- Zn5S4Te (space group I-4m2): HSE06 calculated smallest direct gap 2.112 eV
- SnGeSi2O8 (space group Pmmm), +1.6% uniaxial strain along [010]: rSCAN calculated smallest direct gap 3.106 eV